Simulation summary

## monoclinic IGZO (InGaZnO4) (space group No. 10), aluminum–hydrogen defect pair (Al_Ga–H_i), Ga and Zn ordered in rows, charge +1, atom: Zn with 5 O at 1.93 to 2.25 Å, 2.2 Å from the defect
PBEsol ΔSCF on r²SCAN geometries results
remark: such values missed their lab check, which had only other elements
core-level Zn 2p binding-energy shift (relative to the perfect crystal): 0.66 eV